Computed values

Within HSE06 hybrid DFT, Mg2NbN3 in C2/c is found to have a theoretical energy band gap of 2.4 eV.